orthorhombic FeIrB (Fdd2) by HISS => electronic density of states near the Fermi level (within about 0.4 eV) 0.205 states/eV per atom, spin polarization ratio near the Fermi energy -40.77 %, maximum local spin moment 3.203 μ_B
rhombohedral Zr3V2C5 (R-3m), titanium at the zirconium position (site 2 of 2), 1 in 12 by PBEsol (remark: doubtful: the cells may differ in a second way, such as a distortion that only some of them made, so their differences needn't come from the stated change) => electronic density of states near the Fermi level (within about 0.4 eV) 0.329 states/eV per atom
hexagonal CoWP2 (P6_3/mmc), aluminum at the cobalt position, 1 in 8 by PBEsol => electronic density of states near the Fermi level (within about 0.4 eV) 0.400 states/eV per atom
D03 Fe3Ga, arsenic at the iron position (next to 4 Fe and 4 Ga), 1 in 24 by r2SCAN+rVV10 => electronic density of states near the Fermi level (within about 0.4 eV) 0.658 states/eV per atom, spin polarization ratio near the Fermi energy -52.09 %, maximum local spin moment 2.750 μ_B
tetragonal Sc4ZrCu5 (P4/mmm), neutral zirconium on the scandium site (site 1 of 2), 40-atom cell by r2SCAN+D3(BJ) => electronic density of states near the Fermi level (within about 0.4 eV) 0.782 states/eV per atom
orthorhombic NbW3S6Se2 (Imm2), neutral tungsten vacancy (next to 3 S and 3 Se), 24-atom cell by r²SCAN => electronic density of states near the Fermi level (within about 0.4 eV) 0.355 states/eV per atom
ZrCoZn (P31m) by r²SCAN => electronic density of states near the Fermi level (within about 0.4 eV) 0.832 states/eV per atom
monoclinic Zr3Ir2NiZn2Ga (Cm) by PBEsol => electronic density of states near the Fermi level (within about 0.4 eV) 0.625 states/eV per atom
trigonal Co2AlSi2 (P-3m1), arsenic at the cobalt position, 5.56% As by r2SCAN+rVV10 => electronic density of states near the Fermi level (within about 0.4 eV) 0.226 states/eV per atom
monoclinic VW3Cr2B4 (C2) by HSE12s => electronic density of states near the Fermi level (within about 0.4 eV) 0.306 states/eV per atom
tetragonal MgZrRuRh (P4mm) by HSEsol => electronic density of states near the Fermi level (within about 0.4 eV) 0.324 states/eV per atom
CoPt (R3m) by LDA => electronic density of states near the Fermi level (within about 0.4 eV) 1.234 states/eV per atom, spin polarization ratio near the Fermi energy -43.39 %, maximum local spin moment 1.816 μ_B; vs lab value: CoPt (CuAuI type, P4/mmm): ordered moment 1.6 μB (for Co, ordered)
trigonal ordered Hf0.5Ti1.5Al (P-3m1), zirconium at the titanium position (14-fold site), 11.1% Zr by SOGGA => electronic density of states near the Fermi level (within about 0.4 eV) 0.962 states/eV per atom
monoclinic Hf3TiTa4Cr4 (P2/m) by PBEsol => electronic density of states near the Fermi level (within about 0.4 eV) 0.979 states/eV per atom, Voigt–Reuss–Hill shear modulus 61.39 GPa, Hill Young's modulus EH 165.4 GPa, highest Γ-point phonon frequency of the simulation cell 342.9 cm^-1, E_mix (ref. TiTaCr and HfTaCr, both Imma) 5.637 meV/atom, Poisson's ratio (Hill) 0.347
monoclinic IrPtNi2Al4 (Cm), copper at the nickel position (next to 8 Al, 4 Ir, 1 Ni and 1 Pt), 1 in 8 by vdW-DF-C09 => electronic density of states near the Fermi level (within about 0.4 eV) 0.414 states/eV per atom
tetragonal YbSb2O4Br (P4/mmm) by rSCAN => electronic density of states near the Fermi level (within about 0.4 eV) 0.267 states/eV per atom